Crystal, Symmetry, System, Theory, Remark, Result
ZnCdO2, R3m, "neutral zinc self-interstitial (Zn_{i}), 28-atom host supercell, chemical potentials taken from the elemental phases", MACE-MPA-0 (machine-learned potential), -, formation energy 0.9 eV
Al2In3As5 (100) surface, Imm2, 4.2-Å-thick slab, LDA, -, electron affinity 4.0 eV
Ni2Pt3Co, P4/mmm, -, PET-OMat-S (machine-learned potential), without LO-TO splitting, highest zone-center phonon 234 cm⁻¹
Rb2S3 (100) surface, Cmc21, 3.8-Å-thick slab, PET-OMAD-S (machine-learned potential), -, surface energy 0.3 J/m²
Cu3N, Pm-3m, "neutral N vacancy, 32-atom cell, N-rich", LDA, -, formation energy 2.1 eV
InSc5N6, C2/m, -, SevenNet-l3i5 (machine-learned potential), -, shear modulus (Hill average) 118.0 GPa; Young's modulus (Hill average) 293.2 GPa
ScAl3C3, P63/mmc, -, HSEsol, -, computed widest gap near the Fermi level 0.697 eV; computed gap between filled and empty levels 0.697 eV
ZrHfO4 (100) surface, Pmmn, 8.9-Å-thick slab, MACE-MPA-0 (machine-learned potential), -, surface energy 1.3 J/m²